{"formula": "GeHf3C3Sn", "sg": "P3m1", "xc": "r2SCAN meta-GGA", "remark": "doubtful: it includes the strain energy of another functional's geometry", "E_f [eV/atom]": 0.0}
{"formula": "AlGaO3", "sg": "R32", "xc": "DFT-LDA", "remark": "doubtful: it includes the strain energy of another functional's geometry", "E_f [eV/atom]": -2.7}
{"formula": "Ag2MnSi2O6", "sg": "Fdd2", "xc": "PBE+U", "E_f [eV/atom]": -2.2}
{"formula": "ordered Ge0.25Si0.75O2", "sg": "R3m", "xc": "DFT-LDA", "remark": "doubtful: it includes the strain energy of another functional's geometry", "E_f [eV/atom]": -2.6}
{"formula": "Li4AuInSn2", "sg": "R-3m", "xc": "PET-OMat-S (machine-learned potential)", "E_f [eV/atom]": -0.4}
{"formula": "AgAlSi2N4", "sg": "I-4", "xc": "PET-OMAD-S+D3(BJ) (machine-learned potential)", "E_f [eV/atom]": -1.0}
{"formula": "Ru2CoIrSi8", "sg": "R-3m", "xc": "DFT (PBEsol)", "E_f [eV/atom]": -0.4}
{"formula": "Cd3Ga", "sg": "R-3m", "xc": "DFT (PBEsol)", "E_f [eV/atom]": 0.0}
{"formula": "ordered W0.5Mo0.5N", "sg": "Pmm2", "xc": "DFT (PBEsol)", "remark": "doubtful: it includes the strain energy of another functional's geometry", "E_f [eV/atom]": -0.4}
{"formula": "Fe2Co3Au3", "sg": "P4mm", "xc": "r2SCAN meta-GGA", "E_f [eV/atom]": 0.1}
{"formula": "SnSi3O8", "sg": "C2/m", "xc": "r2SCAN meta-GGA", "E_f [eV/atom]": -2.5}
{"formula": "AlGaSnO5", "sg": "P2/m", "xc": "DFT (PBE)", "E_f [eV/atom]": -2.1}
{"formula": "Ag2Bi", "sg": "R-3m", "xc": "DFT (PBE)", "remark": "doubtful: it includes the strain energy of another functional's geometry", "E_f [eV/atom]": 0.2}
{"formula": "In6TeO12", "sg": "R-3", "xc": "SCAN", "E_f [eV/atom]": -1.8}
{"formula": "Hf2Ti2CrC5", "sg": "R-3m", "xc": "PET-OMat-S (machine-learned potential)", "E_f [eV/atom]": -0.7}
{"formula": "CsGeI3", "sg": "Pnma", "xc": "DFT-LDA", "remark": "doubtful: it includes the strain energy of another functional's geometry", "E_f [eV/atom]": -1.1}
{"formula": "Be3MnAu3Ag", "sg": "R3", "xc": "PET-OMat-S (machine-learned potential)", "E_f [eV/atom]": 0.0}
{"formula": "LiBiSn2O6", "sg": "R3", "xc": "DFT (PBEsol)", "E_f [eV/atom]": -1.6}
{"formula": "Eu2Co12P7", "sg": "P-6", "xc": "PBE+U", "E_f [eV/atom]": -0.7}
{"formula": "SrSbO3", "sg": "Pm-3m", "xc": "DFT (PBE)", "E_f [eV/atom]": -1.9}
{"formula": "Cr2CoPb", "sg": "Fm-3m", "xc": "optB86b-vdW", "E_f [eV/atom]": 0.7}
{"formula": "Ba3Ti2SnO9", "sg": "Cmmm", "xc": "r2SCAN+D3(BJ)-ATM", "E_f [eV/atom]": -3.1}
{"formula": "Zr2Ti2CoPt", "sg": "C2/m", "xc": "PET-OMat-S (machine-learned potential)", "E_f [eV/atom]": -0.6}
{"formula": "Sr2TiNbO6", "sg": "P4/mmm", "xc": "DFT-LDA", "remark": "doubtful: it includes the strain energy of another functional's geometry", "E_f [eV/atom]": -3.5}
{"formula": "AgLiNb2O6", "sg": "R3", "xc": "WC", "E_f [eV/atom]": -2.3}
{"formula": "FePt2", "sg": "P-3m1", "xc": "PET-OMat-S (machine-learned potential)", "E_f [eV/atom]": -0.2}
{"formula": "InAl2AsSb2", "sg": "Cm", "xc": "DFT-LDA", "E_f [eV/atom]": -0.2}
{"formula": "ordered CdTe0.75S0.25", "sg": "Cm", "xc": "PET-OMat-S+D3(BJ) (machine-learned potential)", "E_f [eV/atom]": -0.4}
{"formula": "ZrTi2O6", "sg": "C2", "xc": "WC", "remark": "doubtful: it includes the strain energy of another functional's geometry", "E_f [eV/atom]": -3.1}
{"formula": "Sn7Se6Te", "sg": "C2/m", "xc": "DFT (PBEsol)", "E_f [eV/atom]": -0.4}
{"formula": "InGa4AlAs6", "sg": "Cm", "xc": "DFT (PBEsol)", "E_f [eV/atom]": -0.3}
{"formula": "LaRhSn3", "sg": "I4mm", "xc": "optB88-vdW", "E_f [eV/atom]": -0.7}